First-principles data

1. TiMo2S3Se3 [#8]: rVV10 energy of formation -0.86 eV per atom
2. TiRhCoTl [#119]: PET-OMat-S (machine-learned potential) energy of formation -0.15 eV per atom
3. Li2NiBr5 [#8]: MACE-MPA-0 (machine-learned potential) energy of formation -1.03 eV per atom
4. HfZr2CrC4 [#12]: DFT-PBEsol energy of formation -0.58 eV per atom
5. Au3AgBi2In2 [#69]: DFT-PBEsol energy of formation 0.01 eV per atom
6. RuNiCo4 [#12]: BEEF-vdW (remark: doubtful: it includes the strain energy of another functional's geometry) energy of formation 0.39 eV per atom
7. Na2Li2RhO4 [#12]: SevenNet-l3i5 (machine-learned potential) energy of formation -1.40 eV per atom
8. W2TiMoS8 [#156]: SCAN+rVV10 (remark: doubtful: it includes the strain energy of another functional's geometry) energy of formation -1.04 eV per atom
9. Rb2MoBr5I [#107]: DFT-PBEsol energy of formation -1.22 eV per atom
10. Y3Sc3C2 [#12], C2/m chemical order, 50% hetero-pairs: DFT (LDA) (remark: doubtful: it includes the strain energy of another functional's geometry) energy of formation -0.20 eV per atom
11. MgHg3STe3 [#160]: DFT-PBEsol energy of formation -0.28 eV per atom
12. NbAs2 [C2/m], started as C2/m: DFT-r2SCAN energy of formation -0.62 eV per atom